Computed values

INT2 of the aqueous Br2 oxidation of the Ga-Sb bond in the Ga(OH)2(H2O)-SbH2 cluster model of GaSb, 3 further explicit waters, etchant at 1 mol/L, multistep oxidation; at this point: with the bond whole and no new group other than water on the metal after the oxidant has split by B3LYP-D4/C-PCM => Ga–Sb(leaving group) distance 2.741 Å